Computed values

DFT-PBEsol run on wurtzite AlN co-doped with In (16.7% of cation sites) and Y (16.7% of cation sites), stress-free, one quasi-random Al32In8Y8N48 cell (remark: the same calculation in r2SCAN+rVV10 missed its lab check) finished: electromechanical coupling kt² = 9.2 %
RPBE//r2SCAN+rVV10 run on amorphous Si2N2O with 1.7 NH2, 3.4 OH and 3.4 NH per nm², etch step (*NH)2(*O)SiF + HF(g) → (*NH)2SiF2 + *OH (HF breaking the Si-O back bond), at the Si that starts bonded to F at 1.59, O at 1.64, N at 1.69 and N at 1.71 Å, whose 1.64 Å bond breaks, 1.18 nm² cell (remark: not checked against measurements; one patch of a glass that a learned potential made; one site of one small amorphous model; the surface is metastable, as it has a lower form) finished: adsorption energy before reaction (negative if bound) = -0.14 eV, reaction energy (from the separated reactants to the product, at the best site found) = -0.55 eV
CCSD(T)//ωB97X-D3(BJ) run on gas-phase ion-pair formation e⁻ + ZnCl(NMe2) → Zn(NMe2)⁺ + Cl⁻ + e⁻ (remark: not checked against measurements) finished: thermochemical threshold energy at 0 K = 8.52 eV
ωB97X-D3(BJ) run on gaseous Si(O)HMe⁻, doublet, anion of: hydrido(methyl)oxosilicon finished: zero-point energy = 1.260 eV, lowest harmonic wavenumber = 174 cm-1, highest harmonic wavenumber = 3113 cm-1